First-principles data

1. Nb2(PO4)3 (C2/c): HSE06 calculated E_gap 0.0 eV
2. C16H26Co2O4P2 (P-1): r2SCAN+rVV10 EFG V_zz (Co) -9.92 ×10²¹ V/m², η of the EFG at Co 0.91, size of the Co NMR quadrupolar coupling C_Q 101 MHz, highest zero-field quadrupole resonance frequency of the Co nuclei 19.7 MHz, EFG V_zz (P) -6.76 ×10²¹ V/m², η of the EFG at P 0.08
3. CaNi2AsN (Cmcm): r2SCAN Fermi-level density of states 0.52 per eV per atom
4. Ni-Ru-Ir-Pt compound NiRuIrPt (P4mm): r2SCAN shear modulus of elasticity 160 GPa, elastic modulus 405 GPa, transverse contraction ratio 0.26, calculated density 16.9 g/cm3, K 284 GPa, universal anisotropy factor A_U 0.24